Computed values

We ran r²SCAN on rhombohedral Sc₄Zr₁₅N₂₀ (R3̄m) and found that its theoretical band gap is 0.00 eV.
We ran GGA-PBEsol on hexagonal ScRuSi and found that its bulk modulus is 172 GPa.